DFT results

According to r2SCAN, a (100) slab of Rb2PdP2 (space group Cmcm) (6.5 Å film) has an electron affinity χ of 0.6 eV.
At the OFR2 level, the (100) surface of TaAsO5 (space group P4/n) (16.6 Å film) shows an electron affinity χ of 4.8 eV.
At the PBEsol level, a (010) slab of RbLiCdS2 (space group C2/m) (6.3 Å film) shows an electron affinity χ of 3.1 eV.
At the r2SCAN level, the (10-10) surface of BaGdO3 (space group R-3c) (5.3 Å film) shows an electron affinity χ of 4.1 eV.
At the HSE06 level, a (110) slab of CsAlSe2 (space group Ama2) (11.0 Å film) (remark: doubtful: the cells may differ in a second way, such as a distortion that only some of them made, so their differences needn't come from the stated change) shows an electron affinity χ of 2.5 eV.
According to HSE06, a (110) slab of ZrPbO4 (space group I41/a) (3.7 Å film) has an electron affinity χ of 5.2 eV.
According to LDA, a nanosheet of Bi2Sb2Ga2Te9 (space group C2/m) (1 layer) has an electron affinity χ of 4.6 eV.
According to r2SCAN+rVV10, the (010) surface of CsPbAs (space group R3m) (6.5 Å film) has an electron affinity χ of 2.5 eV.
According to r2SCAN+rVV10, a (11-20) slab of NiCuF6 (space group R-3) (4.9 Å film) has an electron affinity χ of 8.6 eV.
At the AM05 level, a (10-10) slab of 2H delafossite silver aluminate (7.5 Å film) shows an electron affinity χ of 4.0 eV.
At the r2SCAN level, a (11-20) slab of FrLuSe2 (space group R-3m) (6.2 Å film) shows an electron affinity χ of 2.1 eV.
At the optB88-vdW level, the (010) surface of Cd2HgTe3 (space group Cc) (20.7 Å film) shows an electron affinity χ of 4.6 eV.
According to rev-vdW-DF2, a nanosheet of rhombohedral chromium(III) chloride (2 layers) has an electron affinity χ of 5.0 eV.
At the mBEEF level, a (010) slab of Ag2GeTe3 (space group Cc) (6.7 Å film) shows an electron affinity χ of 5.1 eV.
At the HSE06 level, a (010) slab of La2OS2 (space group Cmc21) (22.9 Å film) shows an electron affinity χ of 2.4 eV.
According to r2SCAN, the (100) surface of stannite Cu2CdGeSe4 (space group I-42m) (8.6 Å film) has an electron affinity χ of 4.8 eV.